ThPtIn intermetallic in P-62m, (10-10) surface, 19.5 Å thick film; N12 (remark: doubtful: it includes the strain energy of another functional's geometry); γ_surf 1.59 J m⁻²
Sr2Zn2As3 in C2/m; HSEsol+SOC; theoretical largest gap near E_F 0.616 eV; theoretical energy gap between occupied and unoccupied states 0.616 eV
Hf3Ru2Ni in P4/mmm; MACE-MPA-0 (machine-learned potential); atomic volume 16.7 Å3/atom
barium strontium calcium telluride BaSrCa2Te8 in P422; PET-MAD-S 1.6 (machine-learned potential); B_0 35 GPa
Al5As2Sb3 in Cm; PET-OMat-S (machine-learned potential); atomic volume 27.4 Å3/atom
LiTlZnSe2 in P3m1, In substituting for Tl, 25% In; r2SCAN+rVV10; lattice parameter a 4.128 Å; lattice constant c 7.949 Å; average distance from the impurity site to the 9 nearest atoms 3.397 Å; relative variation of the volume per atom 0.035 %
Sc2ZrCo3 in P4/mmm, (110) surface, 8.8 Å film; HSE06 (remark: doubtful: it includes the strain energy of another functional's geometry); γ_surf 1.89 J m⁻²
Zn7S2Se5 in Cm, V_{Zn}^{×} center (site 6 of 7), 42 atoms per supercell, pure elements as reference; WC (remark: doubtful: it includes the strain energy of another functional's geometry); formation energy E_f 3.96 eV